Formula, Symmetry, Case, Method, Remark, Result
A15 SiV3, -, -3% uniaxial strain parallel to [110], PBEsol, -, min. optical phonon freq. at Γ (imag. as negative) 152.5 cm⁻¹
Al2C3N6, R-3c, -, SevenNet-l3i5 (machine-learned potential), -, VRH shear modulus G 49.89 GPa; E_VRH 129.6 GPa; elastic modulus C11 128.7 GPa; elastic modulus C12 53.06 GPa; elastic modulus C13 71.74 GPa; elastic modulus C33 475.7 GPa
RhCuAl6, Cmmm, -, rSCAN, -, density of states within about 0.2 eV of the Fermi energy 0.367 states/eV per atom
MgO4W, I4_1/a, -, r²SCAN, -, electron band mass 1.40 m0
A15 Mo3Pt, Pm-3n, -, HSE06, -, density of states within about 0.4 eV of the Fermi energy 0.743 states/eV per atom
NbMoN, Pmn21, -, PET-OMAD-S (machine-learned potential), -, E_form -0.8 eV/atom
CsF6Rb2Rh, R-3, -, LDA, -, ε(0) 6
HfPt3S3Se5, Pm, -, r2SCAN+D3(BJ), -, a 6.227 Å; lattice constant b 3.658 Å; unit-cell parameter c 11.45 Å; density 7.988 g/cc; average nearest-neighbor distance 2.459 Å; cell angle beta (conventional cell) 91.11 deg
AlLaOTe2, Pca2_1, -, HSE06, -, mean atomic volume 25 Å³ per atom
Pb2GeSn, P3m1, -, PET-OMAD-S (machine-learned potential), -, VRH shear modulus G 13.53 GPa; E_VRH 36.13 GPa; elastic modulus C11 54.77 GPa; elastic modulus C12 28.26 GPa; elastic modulus C13 24.48 GPa; elastic modulus C33 64.33 GPa
O4VZr, Pc, -, LDA, doubtful: it includes the strain energy of another functional's geometry, E_form -3.2 eV/atom
I4K2Sr, C2/m, -, PBEsol, -, E_form -1.7 eV/atom
HfAuCu4, F-43m, -, PET-OMat-S (machine-learned potential), without LO-TO splitting, maximum zone-center phonon frequency (no LO-TO splitting) 335 cm⁻¹
Rh3NiGa2, P-3m1, +0.75% shear strain between [0001] and [11-20], r²SCAN, -, min. optical phonon freq. at Γ (imag. as negative) 135.4 cm⁻¹
AlNaSe4Sn, I-4, -, PET-OMat-S (machine-learned potential), -, E_form -0.7 eV/atom
Pb3S3SeSn, Cm, -, PBEsol, doubtful: the cell and its end members may not have kept one structure, Pb4S3Se–Sn4S3Se mixing energy (C2/m endmembers as reference) 3.901 meV atom⁻¹